- Pd12InPb3 (Im-3m, No. 229): DFT-PBE formation energy -0.3 eV per atom
- TiNiGe2 (Pmn21, No. 31): DFT-PBEsol formation energy -0.4 eV per atom
- Ca2NH (P-3m1, No. 164): LAK (remark: doubtful: it includes the strain energy of another functional's geometry) formation energy -0.8 eV per atom
- ZrSnS4 (P2/m, No. 10): PBE+D3(BJ) formation energy -1.0 eV per atom